1. H3KRb2 (Immm): HSE06 hybrid DFT theoretical VBM–CBM gap 4.0 eV